First-principles data

Ir2LaGe (I41/amd, No. 141), substitutional silicon impurity at the germanium site, 25% Si-doped
functional: PBEsol
mean density of states in a window of roughly ±0.4 eV centred on E_F: 0.412 states/eV per atom